Formula & Symmetry & System & Theory & Remark & Result \\
\hline
pristine rutile GeO₂(110) & - & reaction Ge* + 2 BCl3(g) → [2 B in Ge's place, with 2 Cl adsorbed]* + GeCl4(g) at a top Ge atom (originally bonded to 5 O), 1.43 nm² cell & RPBE//r2SCAN+rVV10 & not checked against measurements; sensitive to the slab's thickness & reaction energy of the conversion -1.97 eV \\
CC(O)CHC(O)O adsorbed on Rh(100) & - & - & rev-vdW-DF2 & this method missed its lab check & formation energy (against CH4(g), H2O(g) and H2(g)) 5.14 eV \\
single Mo adatom at an A step (with a square microfacet) of Os(0001) & - & - & r2SCAN+rVV10 & this method missed its lab check on barriers & hopping barrier on the upper terrace 0.678 eV; hopping barrier along the step's foot 1.463 eV; barrier for descending the step by a hop, from its upper edge 1.045 eV; Ehrlich-Schwoebel barrier by a hop (descent saddle less terrace saddle) 0.381 eV; barrier for descending the step by exchange, from its upper edge 1.035 eV; Ehrlich-Schwoebel barrier by exchange (descent saddle less terrace saddle) 0.372 eV \\
O vacancy with added N near the amorphous Hf₀.₅Zr₀.₅O₂/amorphous SiO₂ interface & - & 1.2 Å into the amorphous Hf0.5Zr0.5O2 from interface 1 & HISS & one site in one model; not checked against measurements & binding energy (positive if bound) relative to a free N atom (charge 0 before and after) 6.00 eV; binding energy (positive if bound) relative to a free N atom (Fermi level at the CBM of amorphous Hf0.5Zr0.5O2) 9.44 eV \\
a bilayer of WSSe (Se-W-S from the bottom) on WSSe (S-W-Se from the bottom) sliding from AbA BcB to AbA CaC stacking & - & under a vertical pressure of 1 GPa, sites lettered from the bottom, anions in capitals & optB86b-vdW & not checked against measurements; sensitive to the choice of valence shells & sliding barrier 19.87 meV per unit cell; sliding barrier per area 2.197 meV/Å²; peak interlayer shear stress 594 MPa \\
zinc blende SiGe & F4̄3m & interstitial H atom neighboring a C-on-Si substitution, an ordered alloy, net spin 1 μB at charge 0 and 0 μB at charge -1, in a metastable form at charge -1 & HISS + one-dimensional multiphonon theory with HSE06 coupling & the same atoms are lower as another defect; such values missed their lab check badly, and real capture can be far faster & direct multiphonon capture cross-section at 300 K (electron capture at charge 0) 4.5e-14 cm² \\
α-cristobalite SiO2(101) with 4.9 single silanols per nm² & - & O atom (in C4H13N2O3Si; bonded to 2 O) of the adsorbed product of the step O-SiH(NMe2)2* + O3 → O-SiH(NMe2)(NMeCH2-OOOH)* (earlier: SiH(NMe2)3 binds at O-H and loses NMe2 as HNMe2), coverage 0.61 per nm² & r2SCAN on r2SCAN+rVV10 geometries & the product may have lower forms & Bader charge of O (ground state) -0.06 e \\
the gas-phase dissociative electron attachment e⁻ + As(NH2)(NHtBu)2 → As(NH2)(NHtBu) + NHtBu⁻ & - & - & r2SCAN-D4//ωB97X-D3(BJ) & not checked against measurements & thermochemical threshold energy at 0 K 1.88 eV \\
Zr substituting for one Ru atom at a depth of 4.2 Å in Al/Ru-terminated RuAl(110) & - & - & rev-vdW-DF2 & this method missed its lab check on pure metals & substitution energy (Zr taken from solid Zr, Ru returned to solid Ru) 0.32 eV \\
disilicon dinitride oxide & Cmc2₁ & P diffusing interstitially, path: the lowest for long-range travel along one line, charge +1 & HSE06 & not checked against measurements & lowest principal value of the saddle's elastic dipole less the ground state's orientation average (positive if it expands the crystal) -9.4 eV; middle principal value of the saddle's elastic dipole less the ground state's orientation average (positive if it expands the crystal) -0.4 eV; highest principal value of the saddle's elastic dipole less the ground state's orientation average (positive if it expands the crystal) 5.4 eV \\
nickel monosilicide & Pnma & freestanding 3-nm-thick (010)-oriented thin film, 18 atomic layers, with 3.5 N atoms/nm² adsorbed in an ordered layer on the top face & r²SCAN & this method missed its lab check on elements' work functions & work function (mean of the top and bottom faces) 4.73 eV \\
monoclinic zirconia & P2₁/c & vacancy on the O sublattice neighboring a Nb-on-Zr substitution, charge -2, spin 1/2, on the O site with 4 Zr at a mean 2.21 Å, about C1 symmetry, nucleus: O with 3 Zr at 2.04 to 2.17 Å, 3.55 Å from the atom with the most spin & HSE06 & - & principal ¹⁷O hyperfine value (smallest in size) -4.08 MHz; principal ¹⁷O hyperfine value (middle in size) -4.14 MHz; principal ¹⁷O hyperfine value (largest in size) -12.5 MHz; core-polarization part of the isotropic ¹⁷O hyperfine coupling 2.16 MHz \\
hexagonal La2O3 & P-3m1 & Cu on La's site, net spin 0 μB at charge 0 and 1 μB at charge -1 & HISS & it has rearranged away from the named sites; the host also self-traps holes; such barriers missed their lab check, and real ones can be far lower & classical capture barrier from the configuration-coordinate curves (hole capture at charge -1) 0.04 eV; Marcus capture barrier (hole capture at charge -1) 0.03 eV \\
reaction Ti(N(CH3)2)2Cl2* → Ti(CH3NCH2)(N(CH3)2)Cl2* + H* on Si-terminated C54-TiSi2(111) precovered with 3.7 N(CH3)2 per nm² & - & 1.36 nm² cell & RPBE//rev-vdW-DF2 & - & energy of the transition state relative to the gas-phase reactant 2.09 eV \\
a Se vacancy near the interface of amorphous Al2O3 on monolayer WSe2 & - & 1.6 Å into the monolayer WSe2 from interface 1, at a site bonded to 3 W & HSE06+D3(BJ) & one site in one model; shallow levels aren't counted; includes a wider rearrangement of the stack & stable charge with the Fermi level at the VBM of monolayer WSe2 0.00 e; stable charge with the Fermi level at the CBM of monolayer WSe2 -1 e \\
vanadium disilicide & P6₂22 & one Br atom captured by the V monovacancy, Br next to 4 V and 8 Si, one Si atom moved from its own site to a site of V & r2SCAN+rVV10 on rescaled r2SCAN geometries & not checked against measurements; the lowest interstitial has a host atom off its site, which may take a high barrier to reach; in the undisturbed crystal it would dissolve less, bind to vacancies much more strongly and perhaps move faster & binding energy of interstitial Br to the vacancy (positive if they attract, without zero-point energy) 4.05 eV; binding energy of interstitial Br to the vacancy (positive if they attract, with zero-point energy from r2SCAN) 4.05 eV \\